r2SCAN meta-GGA gives the Hf2SiC(10-10) surface (space group P63/mmc) an E_vac − EF of 3.85 eV.

r²SCAN+rVV10 predicts that the ytterbium tetraboride(001) surface (space group P4/mbm) has an E_vac − EF of 3.33 eV.

r2SCAN meta-GGA predicts that the PbZr2N(0001) surface (space group P63/mmc) has an E_vac − EF of 4.67 eV.

r2SCAN meta-GGA predicts that the Zr4HfN(301) surface (space group C2/c) has an E_vac − EF of 3.14 eV.